Simulation summary

HSE06 hybrid DFT gives a defect pair of a Lu substitutional on Hf and a N substitutional on O in monoclinic hafnium(IV) oxide (remark: shallow levels aren't counted) a min. stable charge state of -2 e.